Computed values

| compound | space group | functional | remark | result |
|---|---|---|---|---|
| PdSe2Te3 | No. 10 | PET-OMAD-S (machine-learned potential) | doubtful: the cell and its end members may not have kept one structure | mixing energy relative to PdTe5 and PdSe5 in the P2/m structure -26.97 meV/atom |
| Ag2Al2CuPt | No. 5 | r2SCAN+rVV10 | - | density of electronic states g(E) within roughly 0.2 eV on either side of the Fermi level 0.326 states/eV per atom |